Q: What does HSE06 give for BAlNAs (space group R3m)?
A: The atomic volume is 12.4 A^3/atom.